DFT results

D03 WTa3 (110) surface, 6.9 Å film
functional: HSE12
remark: doubtful: it includes the strain energy of another functional's geometry
surface formation energy: 3.00 J/m^2

Cu3Ag5 [Cm], neutral copper vacancy defect (Vac_Cu) (next to 8 Ag and 4 Cu), 32-atom cell
functional: HSE06
DOS near EF (about ±0.4 eV): 0.234 states/eV per atom

BaGe7As10P2 [P-1]
functional: SevenNet-l3i5 (machine-learned potential)
ΔHf: -0.15 eV atom⁻¹

Mo6EuSe8 [R-3], neutral antisite selenium on the molybdenum sublattice (Se_Mo), 30-atom cell, from the pure elements
functional: PBEsol
ΔEf: 2.39 eV

IrAuSn4 [P4/mmm], (101) surface, 11.3 Å film
functional: PBEsol
surface formation energy: 0.61 J/m^2

SnAgFrCl5F [P1]
functional: PET-MAD-S 1.6+D3(BJ) (machine-learned potential)
remark: doubtful: it relaxed to a cell whose proportions differ from the given one's by over 8%
volume: 28.7 Å³ per atom

Bi2Ti6N (0001) surface [P-3m1], 19.2 Å film
functional: PBEsol
surface formation energy: 1.58 J/m^2

HfSe3 [P2_1/m]
functional: PBEsol0
calculated maximum gap around the Fermi energy: 1.530 eV
calculated energy gap between occupied and unoccupied states: 1.530 eV
lab value: optical gap 1.02 eV (ZrSe3 type, diffuse reflectance spectroscopy)

Ni5SbGe2S8 [P-42m], middle pair
functional: r²SCAN
DOS near EF (about ±0.4 eV): 0.715 states/eV per atom

Cu3Sn, (111) film, about 9 Å thick
functional: PBEsol
WF: 4.67 eV

GaCaBa [P4/nmm], neutral calcium self-interstitial (Ca_i), 24-atom cell, from the pure elements
functional: MACE-MPA-0 (machine-learned potential)
ΔEf: 0.82 eV

In2Sb2Se3Te3 [C2/m]
functional: r2SCAN+D3(BJ)
DOS near EF (about ±0.2 eV): 0.323 states/eV per atom

Ni2CaP2O8 [R-3], neutral oxygen vacancy defect (Vac_O) (3-fold site), 52-atom cell
functional: HSE06
calculated maximum gap around the Fermi energy: 4.040 eV
calculated energy gap between occupied and unoccupied states: 4.040 eV
net spin magnetic moment per cell: 0.000 μB
largest local magnetic moment (spin contribution): 1.757 μB

2H beta-GaSe, rhodium atom occupying a selenium lattice site (Rh_Se), 1 in 16
functional: r2SCAN+D3(BJ)
a: 3.760 angstrom
lattice parameter c: 15.47 angstrom
mean dopant–neighbour distance over the 3 closest atoms: 2.367 angstrom
volume change per atom: -4.101 %

RhLaMgSi2 [I-4m2], tin atom occupying a silicon lattice site (Sn_Si), 1 in 10
functional: MS1
DOS near EF (about ±0.4 eV): 0.474 states/eV per atom

Ti5Si2Bi [Fmmm]
functional: HSE12s
DOS near EF (about ±0.4 eV): 0.730 states/eV per atom